Simulation summary

crystal & space group & theory & strongest infrared line [cm-1] & strongest infrared line's intensity [km/mol] & total infrared intensity [km/mol] & highest polar longitudinal frequency [cm-1] \\
\hline
Ca4Ru2O9 & P21/c & r²SCAN and HSE06 & 555 & 2213 & 18550 & 775 \\
AgAlGeSe4 & I-4 & r²SCAN+rVV10 and r²SCAN & 352 & 641 & 1586 & 374 \\
Ag6TaVS8 & P-4m2 & r²SCAN+rVV10 and r²SCAN & 374 & 417 & 1149 & 406 \\
manganese selenite (MnSeO3) & P2_1/c & r²SCAN+U and HSE06 & 650 & 515 & 2666 & 851 \\
Bi2GeO5 & Pnma & r2SCAN meta-GGA & 155 & 2945 & 7342 & 807 \\
LaCuO3 & Ama2 & r2SCAN meta-GGA & 581 & 965 & 2921 & 678 \\
IrPTe & Pbca & r2SCAN meta-GGA & 369 & 183 & 1159 & 408 \\
CrSbO5 & C2/c & r²SCAN+U and HSE06 & 804 & 1766 & 7519 & 973 \\